compound  case  functional  remark  q(E$_{F}$ = E$_{VBM}$), a-ZrO$_{2}$ [e]  stable defect charge for the Fermi level at the bottom of the conduction band of amorphous ZrO$_{2}$ [e]
oxygen interstitial close to the amorphous ZrO$_{2}$/amorphous Al$_{2}$O$_{3}$ interface  at a depth of 2.6 Å in amorphous Al$_{2}$O$_{3}$ from interface 2, bonded to 2 Al + 1 O for q = +2 and to 3 Al for q = -2  DFT (r2SCAN)  one site in one model; shallow levels aren't counted; the defect moves or rebonds away from this site; its depth differs with its charge  1  -2